DFT results

In2 N1 P1 [P3m1], (101̄0) in-plane biaxial strain of +1.6% / PBEsol / average volume per atom 20.5 Å³ per atom
Rh / revPBE / density of electronic states g(E) within roughly 0.2 eV on either side of the Fermi level 1.421 states/eV per atom / average band velocity magnitude at E_F 5.707 10⁵ m/s
Al1 Ba2 O6 Ta1 [Fm3̄m] / r2SCAN / B_0 178 GPa
ordered Sc₀.₆Ga₀.₄N [I4/mmm], same cell size and shape as Sc₃In₂N₅ / PBE / calculated lowest direct bandgap 0.464 eV